DFT results

When tetragonal ZnSr2O2Cl2 (I4/mmm, tetragonal) is calculated with SevenNet-l3i5 (machine-learned potential), the lowest optical phonon frequency at Γ (imaginary shown as negative) is 83.54 1/cm. We ran SevenNet-0 (machine-learned potential) on monoclinic In2B2AsBi3 (C2, monoclinic) (remark: doubtful: it relaxed to a cell whose proportions differ from the given one's by over 8%) and found that its lowest optical phonon frequency at Γ (imaginary shown as negative) is 12.13 1/cm. We ran DFT-PBEsol on tetragonal Zn2Hg3Te5 (I-4m2, tetragonal) (-1.2% uniaxial deformation along [001]) and found that its lowest optical phonon frequency at Γ (imaginary shown as negative) is 19.80 1/cm. We ran PET-MAD-S 1.6 (machine-learned potential) on tetragonal CdSrRb2As2 (P-4m2, tetragonal) and found that its lowest optical phonon frequency at Γ (imaginary shown as negative) is 52.47 1/cm. We ran PET-MAD-S 1.6 (machine-learned potential) on rhombohedral Ca2Sr6N4Se (R3m, rhombohedral) and found that its lowest optical phonon frequency at Γ (imaginary shown as negative) is 58.76 1/cm. We ran MACE-MPA-0 (machine-learned potential) on Nb2Fe3Co (R-3m) and found that its lowest optical phonon frequency at Γ (imaginary shown as negative) is 106.3 1/cm. We ran DFT-r2SCAN on tetragonal Ga4InAgS4Se4 (P-42m, tetragonal) ([110]–[001] shear strain: +2.25%) and found that its lowest optical phonon frequency at Γ (imaginary shown as negative) is 38.63 1/cm. We ran DFT-r2SCAN on Au2Cu2SnSb (I4mm) and found that its lowest optical phonon frequency at Γ (imaginary shown as negative) is 10.38 1/cm.